Simulation summary

Crystal; Case; Method; Remark; Harmonic wavenumber of the band's lowest mode [cm-1]; Harmonic wavenumber of the band's highest mode [cm-1]
amorphous SiO2 with 4.1 OH per nm²; band of the antisymmetric deformation of CH3 bonded to Si (6 modes per cell) at the reacting site after the step O-H* + SiMe3(OEt) → O-SiMe3* + EtOH, 1.5 nm² cell; r²SCAN+rVV10; "such values missed their lab check in r2SCAN+rVV10; one small patch, and a learned potential made the glass; the product may have lower forms"; 1428; 1453
bare Si(001)-2×1; band of the bend of SiH bonded to three Si (2 modes per cell) at the reacting site after the step SiH2Cl2(g) → SiHCl2* + H* (at the two atoms of one dimer (bare Si and bare Si)), A_cell = 2.4 nm²; r²SCAN+rVV10; the product may have lower forms; 612; 620